Simulation summary

Formula, Space group, Functional, Bulk modulus [GPa]
BaLa3Y2Sb2Te4, P4/mmm, r2SCAN+rVV10, 54
ThN2, C2/m, r²SCAN, 138
Be3ReO3N2H, Pm, r2SCAN+rVV10, 198
As3Ba2La5S4, R-3m, r²SCAN, 65